Q: What does r²SCAN give for Hf1 Ir2 Si1 (Cmcm, orthorhombic)?
A: The relative mass increase Δm/m0 for the first Ni uptake step is 5.5 %.

Task: estimate the r²SCAN result for La2 O1 (P4/mmm, tetragonal).
Answer: relative mass increase Δm/m0 for the first Ni uptake step 8.9 %